RbMn<sub>4</sub>AsSe<sub>3</sub> (space group Amm2), transition: Néel | r2SCAN linear response | Curie-Weiss temperature by linear response -2335 K | magnon bandwidth by linear response 153 meV | magnon speed by linear response 41.8 km/s